- diamond cubic silicon, substitutional germanium impurity next to a substitutional nitrogen impurity (GeSi–NSi), charge state -1, C_3v symmetry: PBEsol at r2SCAN's lattice average N–Si bond length (3 bonds of the defect N, 64-site supercell, single k-point) 1.840 angstrom
- 4H-SiC (space group P63mc), Cl on C's site next to N on C's site, 4H polytype, charge 0, C1 symmetry: DFT (r2SCAN) (remark: the structure may be metastable in r2SCAN) interatomic distance d_N–Si from the defect N, averaged over 3 adjacent Si atoms 1.757 angstrom, total spin magnetic moment 0 μB